Calculated properties

crystal & space group & theory & remark & alloy formation enthalpy from the R3 parent compounds GaIn$_{3}$O$_{6}$ and GaLu$_{3}$O$_{6}$ [meV atom⁻¹] \\
\hline
rhombohedral ordered Ga$_{0.5}$In$_{0.5}$LuO$_{3}$ & R3 & SCAN & doubtful: it includes the strain energy of another functional's geometry & 1.282 \\
rhombohedral GaIn$_{2}$LuO$_{6}$ & R3 & PBE+D3 & - & 0.407 \\